| formula | symmetry | system | theory | result | experimental value |
|---|---|---|---|---|---|
| trigonal SiSe2 | P-3m1 | - | rVV10 | arithmetic mean of the Voigt and Reuss shear moduli 24.06 GPa; polycrystalline Young's modulus (Hill) 60.04 GPa; energy difference ΔE with respect to the C2221 phase 8.43 meV/atom; Voigt-Reuss-Hill Poisson ratio ν_VRH 0.248 | - |
| HfZn3Ga3 | R-3m | - | PET-MAD-S 1.6 (machine-learned potential) | arithmetic mean of the Voigt and Reuss shear moduli 46.92 GPa; polycrystalline Young's modulus (Hill) 118.6 GPa; elastic tensor component C11 167.0 GPa; elastic tensor component C12 53.19 GPa; elastic tensor component C13 42.39 GPa; elastic tensor component C33 145.6 GPa | - |
| W4MoGe3 | I4/mcm | - | PET-MAD-S 1.6 (machine-learned potential) | arithmetic mean of the Voigt and Reuss shear moduli 100.3 GPa; polycrystalline Young's modulus (Hill) 261.2 GPa; elastic tensor component C11 385.5 GPa; elastic tensor component C12 144.8 GPa; elastic tensor component C13 132.8 GPa; elastic tensor component C33 383.1 GPa | - |
| tetragonal Rh6MnCuGa8 | I4/mmm | - | MACE-MPA-0 (machine-learned potential) | arithmetic mean of the Voigt and Reuss shear moduli 45.12 GPa; polycrystalline Young's modulus (Hill) 122.7 GPa; elastic tensor component C11 221.2 GPa; elastic tensor component C12 94.52 GPa; elastic tensor component C13 126.3 GPa; elastic tensor component C33 171.5 GPa | - |
| tetragonal PtCo4 | I4/m | - | PET-OMat-S (machine-learned potential) | arithmetic mean of the Voigt and Reuss shear moduli 85.47 GPa; polycrystalline Young's modulus (Hill) 215.1 GPa; elastic tensor component C11 242.0 GPa; elastic tensor component C12 88.21 GPa; elastic tensor component C13 116.5 GPa; elastic tensor component C33 209.9 GPa | - |
| hexagonal Ni7Au2 | P-62m | - | EAM (force field) | arithmetic mean of the Voigt and Reuss shear moduli 22.42 GPa; polycrystalline Young's modulus (Hill) 63.73 GPa; elastic tensor component C11 192.6 GPa; elastic tensor component C12 126.0 GPa; elastic tensor component C13 84.59 GPa; elastic tensor component C33 236.0 GPa | - |
| tetragonal SnGeSe4 | P-42c | - | MACE-MPA-0 (machine-learned potential) | arithmetic mean of the Voigt and Reuss shear moduli 8.62 GPa; polycrystalline Young's modulus (Hill) 22.37 GPa; elastic tensor component C11 30.77 GPa; elastic tensor component C12 7.09 GPa; elastic tensor component C13 16.47 GPa; elastic tensor component C33 24.35 GPa | - |
| Cs4RbAuO2Te | P4/mmm | - | PBEsol | arithmetic mean of the Voigt and Reuss shear moduli 8.44 GPa; polycrystalline Young's modulus (Hill) 22.26 GPa; elastic tensor component C11 36.58 GPa; elastic tensor component C12 8.40 GPa; elastic tensor component C13 12.53 GPa | - |
| tetragonal Ca2MgAsN | P4/mmm | - | SOGGA | arithmetic mean of the Voigt and Reuss shear moduli 60.60 GPa; polycrystalline Young's modulus (Hill) 142.4 GPa; elastic tensor component C11 160.0 GPa; elastic tensor component C12 16.64 GPa; elastic tensor component C13 35.40 GPa; elastic tensor component C33 163.4 GPa | - |
| hexagonal NaNbTe2 | P-6m2 | - | MACE-MPA-0 (machine-learned potential) | arithmetic mean of the Voigt and Reuss shear moduli 27.64 GPa; polycrystalline Young's modulus (Hill) 68.86 GPa; elastic tensor component C11 87.53 GPa; elastic tensor component C12 23.25 GPa; elastic tensor component C13 24.27 GPa; elastic tensor component C33 87.71 GPa | - |
| Ti3MoSi2 | P-3m1 | - | PET-OMat-S (machine-learned potential) | arithmetic mean of the Voigt and Reuss shear moduli 61.45 GPa; polycrystalline Young's modulus (Hill) 163.4 GPa; elastic tensor component C11 253.8 GPa; elastic tensor component C12 157.5 GPa; elastic tensor component C13 63.17 GPa; elastic tensor component C33 366.5 GPa | - |
| monoclinic Mo3Si5Ge | C2 | - | PBEsol | arithmetic mean of the Voigt and Reuss shear moduli 151.2 GPa; polycrystalline Young's modulus (Hill) 367.1 GPa; Voigt-Reuss-Hill Poisson ratio ν_VRH 0.214; longitudinal sound speed in the polycrystalline material 7.787 km s⁻¹; polycrystalline transverse sound velocity 4.697 km s⁻¹; Debye characteristic temperature from elastic data 649.6 K | - |
| tetragonal PdNi2Al | P4/mmm | - | PET-OMat-S (machine-learned potential) | arithmetic mean of the Voigt and Reuss shear moduli 66.22 GPa; polycrystalline Young's modulus (Hill) 176.9 GPa; elastic tensor component C11 224.4 GPa; elastic tensor component C12 171.8 GPa; elastic tensor component C13 146.8 GPa; elastic tensor component C33 234.8 GPa | - |
| SnSi5 | R32 | - | GFN1-xTB (tight binding) | arithmetic mean of the Voigt and Reuss shear moduli 39.07 GPa; polycrystalline Young's modulus (Hill) 101.2 GPa; elastic tensor component C11 140.2 GPa; elastic tensor component C12 57.86 GPa; elastic tensor component C13 45.23 GPa; elastic tensor component C33 161.4 GPa | - |
| monoclinic NaLiZnS2 | Cm | on the lattice of NaLiMnS2 | PET-OMat-S (machine-learned potential) | arithmetic mean of the Voigt and Reuss shear moduli 20.31 GPa; polycrystalline Young's modulus (Hill) 50.63 GPa; Voigt-Reuss-Hill Poisson ratio ν_VRH 0.247; longitudinal sound speed in the polycrystalline material 4.705 km s⁻¹; polycrystalline transverse sound velocity 2.729 km s⁻¹; Debye characteristic temperature from elastic data 335.4 K | - |
| tetragonal Fe7InCN | P4/nmm | - | MACE-MPA-0 (machine-learned potential) | arithmetic mean of the Voigt and Reuss shear moduli 89.57 GPa; polycrystalline Young's modulus (Hill) 233.0 GPa; frequency of the highest optical mode at Γ in the computed cell 592.1 cm^-1; energy relative to the ordered F-43m structure -11.59 meV/atom; Voigt-Reuss-Hill Poisson ratio ν_VRH 0.301; longitudinal sound speed in the polycrystalline material 6.319 km s⁻¹ | - |
| TiMoTaC3 | C2/m | - | PET-OMat-S (machine-learned potential) | arithmetic mean of the Voigt and Reuss shear moduli 180.5 GPa; polycrystalline Young's modulus (Hill) 449.9 GPa; frequency of the highest optical mode at Γ in the computed cell 699.7 cm^-1; energy relative to the ordered Imm2 structure 3.040 meV/atom; Voigt-Reuss-Hill Poisson ratio ν_VRH 0.246; longitudinal sound speed in the polycrystalline material 7.541 km s⁻¹ | - |
| hexagonal CaAu5 | P6/mmm | - | PET-OMat-S (machine-learned potential) | arithmetic mean of the Voigt and Reuss shear moduli 19.38 GPa; polycrystalline Young's modulus (Hill) 54.36 GPa; elastic tensor component C11 120.6 GPa; elastic tensor component C12 71.49 GPa; elastic tensor component C13 78.41 GPa; elastic tensor component C33 141.0 GPa | - |
| tetragonal LaSb | P4/mmm | - | N12 | arithmetic mean of the Voigt and Reuss shear moduli 24.14 GPa; polycrystalline Young's modulus (Hill) 63.87 GPa; elastic tensor component C11 116.3 GPa; elastic tensor component C12 42.34 GPa; elastic tensor component C13 32.59 GPa; elastic tensor component C33 96.86 GPa | - |
| CuInTe2 | I-42d | - | PET-MAD-S 1.6 (machine-learned potential) | arithmetic mean of the Voigt and Reuss shear moduli 18.71 GPa; polycrystalline Young's modulus (Hill) 49.54 GPa; elastic tensor component C11 61.02 GPa; elastic tensor component C12 39.43 GPa; elastic tensor component C13 40.29 GPa; elastic tensor component C33 60.70 GPa | Young's modulus 64 GPa (chalcopyrite, ultrasound) |
| tetragonal Cd6LaSc | P4/mmm | - | PET-OMAD-S (machine-learned potential) | arithmetic mean of the Voigt and Reuss shear moduli 18.37 GPa; polycrystalline Young's modulus (Hill) 49.84 GPa; elastic tensor component C11 90.43 GPa; elastic tensor component C12 32.39 GPa; elastic tensor component C13 51.18 GPa; elastic tensor component C33 70.70 GPa | - |
| ZrPt5Co2 | I4/mmm | - | EAM (force field) | arithmetic mean of the Voigt and Reuss shear moduli 42.42 GPa; polycrystalline Young's modulus (Hill) 118.9 GPa; elastic tensor component C11 256.9 GPa; elastic tensor component C12 181.8 GPa; elastic tensor component C13 181.4 GPa; elastic tensor component C33 219.1 GPa | - |
| tetragonal CrMnAl | I4mm | - | MACE-MPA-0 (machine-learned potential) | arithmetic mean of the Voigt and Reuss shear moduli 98.91 GPa; polycrystalline Young's modulus (Hill) 243.4 GPa; elastic tensor component C11 267.8 GPa; elastic tensor component C12 91.48 GPa; elastic tensor component C13 95.91 GPa; elastic tensor component C33 251.4 GPa | - |
| tetragonal TlPb2F5 | I4/mmm | on the lattice of CsPb2F5 | r²SCAN+rVV10 | arithmetic mean of the Voigt and Reuss shear moduli 16.07 GPa; polycrystalline Young's modulus (Hill) 40.85 GPa; elastic tensor component C11 98.24 GPa; elastic tensor component C12 35.31 GPa; elastic tensor component C13 7.31 GPa | - |
| triclinic Hf2Zr2Pt3Au | P1 | - | PET-MAD-S 1.6 (machine-learned potential) | arithmetic mean of the Voigt and Reuss shear moduli 40.71 GPa; polycrystalline Young's modulus (Hill) 109.5 GPa; frequency of the highest optical mode at Γ in the computed cell 193.7 cm^-1; energy relative to the ordered I4mm structure -10.09 meV/atom; Voigt-Reuss-Hill Poisson ratio ν_VRH 0.345; longitudinal sound speed in the polycrystalline material 3.476 km s⁻¹ | - |
| trigonal Sn3Bi2Se6 | P-31m | - | PET-MAD-S 1.6 (machine-learned potential) | arithmetic mean of the Voigt and Reuss shear moduli 20.67 GPa; polycrystalline Young's modulus (Hill) 52.87 GPa; Voigt-Reuss-Hill Poisson ratio ν_VRH 0.279; longitudinal sound speed in the polycrystalline material 3.253 km s⁻¹; polycrystalline transverse sound velocity 1.800 km s⁻¹; Debye characteristic temperature from elastic data 193.2 K | - |
| hexagonal NpN | P6_3/mmc | - | PET-OMat-S (machine-learned potential) | arithmetic mean of the Voigt and Reuss shear moduli 35.81 GPa; polycrystalline Young's modulus (Hill) 99.34 GPa; relative energy (rocksalt phase = 0) 327.5 meV/atom; Voigt-Reuss-Hill Poisson ratio ν_VRH 0.387; longitudinal sound speed in the polycrystalline material 3.726 km s⁻¹; polycrystalline transverse sound velocity 1.599 km s⁻¹ | - |
| tetragonal BePbN2 | I-42d | - | PBEsol | arithmetic mean of the Voigt and Reuss shear moduli 81.41 GPa; polycrystalline Young's modulus (Hill) 205.6 GPa; elastic tensor component C11 216.7 GPa; elastic tensor component C12 115.2 GPa; elastic tensor component C13 106.8 GPa | - |
| monoclinic Y3PS2 | C2/m | C2/m order | MACE-MPA-0 (machine-learned potential) | arithmetic mean of the Voigt and Reuss shear moduli 52.84 GPa; polycrystalline Young's modulus (Hill) 131.1 GPa; frequency of the highest optical mode at Γ in the computed cell 303.1 cm^-1; energy relative to the ordered Immm structure -4.800 meV/atom; Voigt-Reuss-Hill Poisson ratio ν_VRH 0.240; longitudinal sound speed in the polycrystalline material 5.803 km s⁻¹ | - |
| rhombohedral Sn4SSe2Te | R3m | - | PET-MAD-S 1.6 (machine-learned potential) | arithmetic mean of the Voigt and Reuss shear moduli 15.67 GPa; polycrystalline Young's modulus (Hill) 39.79 GPa; elastic tensor component C11 69.93 GPa; elastic tensor component C12 22.47 GPa; elastic tensor component C13 23.17 GPa; elastic tensor component C33 24.11 GPa | - |
| rhombohedral HfMo3C2N2 | R-3m | - | PET-OMat-S (machine-learned potential) | arithmetic mean of the Voigt and Reuss shear moduli 75.99 GPa; polycrystalline Young's modulus (Hill) 210.2 GPa; elastic tensor component C11 437.5 GPa; elastic tensor component C12 219.6 GPa; elastic tensor component C13 276.3 GPa; elastic tensor component C33 310.4 GPa | - |
| orthorhombic BaCa3O4 | Cmmm | - | r2SCAN | arithmetic mean of the Voigt and Reuss shear moduli 60.66 GPa; polycrystalline Young's modulus (Hill) 151.7 GPa; Voigt-Reuss-Hill Poisson ratio ν_VRH 0.250; longitudinal sound speed in the polycrystalline material 6.554 km s⁻¹; polycrystalline transverse sound velocity 3.784 km s⁻¹ | - |